Calculated properties

PBEsol gives Sn/Ag(100), single adatom at a close-packed step (remark: the same calculation in r2SCAN+rVV10 missed its lab check on metal adatoms) an energy change on adsorbing a free atom at the step's foot (negative if bound) of -3.995 eV.
PBEsol on HSE06 geometries predicts that manganese substituting for zirconium in m-ZrO2 (charge 0, spin 3/2, about C1 symmetry, nucleus: O with 1 Mn at 2.03 Å and 3 Zr at 2.18 to 2.29 Å, 2.03 Å from the atom with the most spin) has a ¹⁷O Fermi contact term of 0.69 MHz, an anisotropic part b of the ¹⁷O hyperfine interaction (A∥ = a_iso + 2b) of 1.58 MHz, an e²qQ/h for ¹⁷O of -3.32 MHz and an atomic spin population (Voronoi partitioning) of -0.003 electrons.
HSE06 gives the yttrium–hydrogen complex (Y_La–H_i) in hexagonal La2O3 (P-3m1) (charge 0, spin 1/2, about Cs symmetry, nucleus: O with 4 La at 2.36 to 2.43 Å and 1 H at 2.46 Å, 2.46 Å from the atom with the most spin, mean of 2 alike) (remark: this charge is never the stable one) a ¹⁷O principal hyperfine coupling constant (smallest in magnitude) of -2.14 MHz, a ¹⁷O principal hyperfine coupling constant (middle by magnitude) of -2.23 MHz, a largest-magnitude principal value of the ¹⁷O hyperfine tensor of -33.4 MHz and a core spin-polarisation contribution to A_iso(¹⁷O) of 8.91 MHz.
LAK on r2SCAN geometries gives Si3Ge:Mn (P-4m2, [Mn] = 7.5×10²⁰ cm⁻³, 2.08% of Si sites) (long-range-ordered alloy, q = 0 dopant with periodic images, nearest neighbors 2 Si and 2 Ge, r2SCAN lattice of the undoped host, site point group mm2, no SOC) (remark: not checked against measurements) a calculated Eg (undoped host) of 0.929 eV.
PBEsol on HSE06 geometries predicts that the magnesium–sodium complex (Mg_Si–Na_i) in alpha-quartz SiO2 (charge 0, spin 1/2, about C1 symmetry, nucleus: Na with 6 O at 2.19 to 2.46 Å, part of the defect, 2.46 Å from the atom with the most spin) (remark: the isotropic part lacks core polarization) has a ²³Na isotropic hyperfine coupling constant of -2.69 MHz and an anisotropic HFCC b for Na-23 (A_parallel = a + 2b) of 0.60 MHz.
HSE06 on r2SCAN+rVV10 geometries gives P21/c ZrO2 co-doped with 3.12% Y on the cation sublattice and 1.56% Cl on the anion sublattice (zero external stress, random alloy modelled by one Zr31YO63Cl SQS) (remark: not checked against measurements) a calculated Eg (counting any defect levels) of 5.3 eV.
HSE06 on r2SCAN geometries gives an O atom (bonded to 4 In; 2.77 Å from the defect) at interstitial H (charge -1; as H on metal; nearest metals Zn at 1.6 Å, In at 2.2 Å, Zn at 2.4 Å, In at 3.1 Å and Zn at 3.1 Å) in amorphous In-Zn-O with In:Zn = 1:2 (remark: such values missed their lab check; a learned potential made the glass; usually not the lowest form at this charge) a C_Q(¹⁷O) of -2.82 MHz.
HSE06 gives iridium substituting for lead in TiZrPb2O6 (R3m) (Wyckoff 3a site, 9-fold coordinated by O, mean neighbour distance 2.77 Å) (remark: a lower state may be missing; spin-orbit coupling matters here, and is left out; less sure for a partly filled d or f shell; a charge may not be stable; the host's gap is unsure) a (+2/+1) charge transition level above the VBM of 1.34 eV, a (+2/+1) charge transition level below the CBM of 2.58 eV, a (+1/0) charge transition level above the VBM of 1.51 eV and a donor ionization energy (+1/0) of 2.41 eV.
rev-vdW-DF2 gives the elementary step cyclo[C(C(CH)(CH3))CHCHC(CH3)(O)CHCH]* -> cyclo[C(C(CH)(CH3))CCHC(CH3)(O)CHCH]* + H* on the Ru(10-11) surface (remark: not checked against measurements) a reaction energy with each species adsorbed separately of -0.38 eV.
r2SCAN+rVV10 predicts that the reaction H* + H* → H2(g) (recombinative desorption) at two bonded surface atoms (Al-H and As-H) on (110)-oriented AlAs surface, otherwise free of adsorbates (cell area 1.36 nm²) (remark: its k-points omit Γ, so the gap may be too wide) has a calculated thin-slab band gap including surface states before the reaction of 1.92 eV, a calculated electronic gap of the thin slab model with its surface states in the TS structure of 1.94 eV and a calculated thin-slab Eg including surface states after reaction and desorption of any gaseous byproduct of 1.85 eV.
r2SCAN-D4/SMD//B3LYP-D4 predicts that the aqueous cleavage of the Sn-O bond of Sn(OH)3-OSi(OH)3 (a cluster model of a silicate of Sn) by acid hydrolysis with H3O⁺ (3 additional explicit water molecules, 1 M etchant, hydrolysis) (remark: this method missed its lab check; includes the metal's uptake of water; the metal may hold too few waters; forms with a further bridge, which can be much lower, were left out) has a Gibbs free energy of the product complex relative to the separated reactants at 25 °C of -31.1 kJ/mol.
r2SCAN molecular dynamics predicts that the recoil ejection of AlCl3 from the surface of a-Al2O3 with OH (reconstructed) + 5.4 HCl nm⁻² (T = 0 K, supercell area 1.11 nm², one trajectory following a 5.273 eV outward normal recoil of the whole AlCl3 species, with its Al atom 1.57 Å deeper than the topmost atom and 1 Al–O bond to the surface) (remark: may be off, as the trajectory didn't conserve energy well; a learned potential made the glass) has a normal kinetic energy of AlCl3 at 19.3 fs of 4.21 eV, a normal kinetic energy of AlCl3 at 41.8 fs of 2.66 eV, a normal kinetic energy of AlCl3 at 73.3 fs of 1.09 eV, a normal kinetic energy of AlCl3 at 158.8 fs of 0.03 eV, a normal kinetic energy of AlCl3 at 337.3 fs of 0.07 eV and a normal kinetic energy of AlCl3 at 464.8 fs of 0.17 eV.
ωB97M-V/SMD//B3LYP-D4 predicts that the aqueous cleavage of the Si-O bond of Si-OH at a corner of the cage Si4O6, whose other corners bear H (a cluster model of SiO2) by OH⁻ (associative attack at 1 molar etchant, with 3 more water molecules included explicitly) (remark: this method missed its lab check) has a Gibbs free energy barrier at 25 °C (largest rise from the reactants or any preceding minimum) of 64.1 kJ/mol, a log10 of the Eyring rate constant per bond (s⁻¹) at 25 °C and 1 M etchant of 1.6 and a log_10 of the per-bond second-order Eyring rate constant (M⁻¹ s⁻¹) at 25 °C in the dilute limit of 7.8.
r2SCAN+rVV10 predicts that a single Al adatom at an A step (with a square microfacet) of Ti(0001) (remark: this method missed its lab check on metal adatoms) has an energy change on adsorbing a free atom at the step's foot (negative if bound) of -4.453 eV.
rev-vdW-DF2//r2SCAN+rVV10 predicts that the ligand transfer F* + In(CH3)3 → CH3* + InF(CH3)2, which hands CH3 to a top Zr atom (originally bonded to 6 F) on β-phase ZrF4(-111) (1.80 nm² supercell) (remark: r2SCAN+rVV10 missed its lab check on barriers; a higher saddle may lie on the way; a lower path may exist; the barrier may be largely the molecule's release from another site; the saddle may be that of another motion) has an ETS relative to the separated reactants of -0.11 eV, a reverse barrier from the adsorbed products of 0.60 eV and an effective activation energy Ea,eff (largest uphill climb from any state to a later one, desorption included) of 1.83 eV.
r²SCAN gives an O atom (bonded to 1 In, 2 Ga and 1 Zn; 3.11 Å from the defect) at an O vacancy (charge 0; the missing O was bonded to 2 Ga and 1 Zn; nearest metals Ga at 1.5 Å, Ga at 1.6 Å, Zn at 2.4 Å, Ga at 3.3 Å and Zn at 3.5 Å) in amorphous oxide with a metal composition of In:Ga:Zn = 1:3:6 (remark: such values missed their lab check; a learned potential made the glass) a C_Q(¹⁷O) of -2.76 MHz and an electric-field-gradient (EFG) asymmetry η of 0.70.
r2SCAN-D4/SMD//B3LYP-D4 gives the aqueous cleavage of the Si-O bond of SiF-O at a corner of the prism Si6O9, on the edge between its two triangles, whose other corners bear H (a cluster model of SiO2) by water (helped by H3PO4) (associative attack at 1 molar etchant, with 3 more water molecules included explicitly) (remark: this method missed its lab check; the change with temperature is unreliable) a log10 of the Eyring rate constant per bond (s⁻¹) at 80 °C and 1 M etchant of 2.4 and a log10 of the Eyring rate constant per bond (s⁻¹) at 160 °C and 1 M etchant of 2.3.
r²SCAN predicts that Sc,W-codoped polar orthorhombic ZrO2 (Pca2₁) with 6.25% Sc and 3.12% W on the cation sites (zero external stress, random alloy modelled by one Zr29Sc2WO64 SQS) (remark: not checked against measurements) has a VRH bulk modulus of 189 GPa and an isotropic aggregate shear modulus, (GV + GR)/2 of 102 GPa.
r2SCAN+rVV10//rev-vdW-DF2 predicts that the reaction SiH2Cl2* → SiHCl2* + H* on Si-terminated CoSi2(111) precovered with 2.7 Me-amd per nm² (1.49 nm² cell, Me-amd: N,N'-dimethylacetamidinate) (remark: not checked against measurements; the layer rearranges into a lower form than its reference; the layer has a lower arrangement that the search missed) has a reaction energy with each species adsorbed separately of -0.84 eV.
a mean-field microkinetic model on r2SCAN+rVV10//rev-vdW-DF2 (worse than guessing on published processes) predicts that thermal ALD of MoSi2 on Si-terminated hexagonal MoSi2(10-11) from Mo(N(CH3)2)4, then SiH3CH3 (doses: 10 Pa for 2 s then 100 Pa for 10 s, with 5 s purges) (remark: this model missed its lab check; growth from the precursor alone may be false; the model has no sink for the precursor's carbon, so any that stays limits growth; saturation is unsure, as dense layers rebuild the surface; unlimited, CVD-like growth from an endless supply of gas, off the film's composition) has a net Mo gain per ALD cycle at a substrate temperature of 300 °C of 61000 atoms/nm² and a net Si gain per ALD cycle at a substrate temperature of 300 °C of 6.2 atoms/nm².
HSE06 on r2SCAN geometries predicts that Mn-doped GaN (P63mc, 2.78% of Ga sites substituted, 1.2×10²¹ cm⁻³) (neutral dopants in a periodic supercell, lattice constants fixed at the undoped r2SCAN values, 3m site symmetry, without SOC) (remark: not checked against measurements) has a calculated Eg (undoped host) of 3.199 eV and a calculated shift in bandgap energy from the undoped to the doped crystal (host-like band edges) of 0.131 eV.
r2SCAN + T-matrix and Boltzmann transport gives erbium substituting for gallium in zinc-blende GaSb (F-43m) (charge state 0, optimized geometry with off-center Er, similar to an interstitial-vacancy complex) (remark: this method missed its lab check) a phononic thermal conductivity at 300 K with 1 × 10¹⁷ defects per cubic centimeter of 35.8 W/(m K), a phonon thermal conductivity at 300 K and a defect density of 1 × 10¹⁸ cm⁻³ of 33.0 W/(m K), a lattice thermal conductivity κl (300 K, 1e19 defects/cm³) of 23.1 W/(m K), a κL at 300 K with 1 × 10²⁰ defects/cm³ of 10.6 W/(m K) and a phonon thermal conductivity at 300 K and a defect density of 1 × 10²¹ cm⁻³ of 3.97 W/(m K).
PBE0-D3(BJ) on r2SCAN+rVV10 geometries gives the reaction Si-C + H2S → Si-SH + H-C of one molecule with one Si-C bond in organosilicate glass (SiCOH) with 25% of its bridges as Si-CH2-Si (Si32C16O48H32 model) (for one representative 1.84 Å Si–C bond, attacked Si coordinated by 3 O and 1 C, leaving C by 2 H and 2 Si, at 110°, 110° and 110° to the breaking bond) (remark: the same calculation in r2SCAN+rVV10 missed its lab check on reaction energies; the glass is a bond-switching model) a reaction energy relative to the gas-phase molecule and the pristine glass (negative = exothermic) of 0.69 eV.
LAK on r2SCAN geometries predicts that an O atom (bonded to 1 In, 1 Ga and 2 Zn at 1.87 to 2.12 Å) in amorphous oxide with a metal composition of In:Ga:Zn = 3:1:1 (pristine, quenched model 5) (remark: such values missed their lab check; a learned potential made the glass) has a C_Q(¹⁷O) of -1.95 MHz.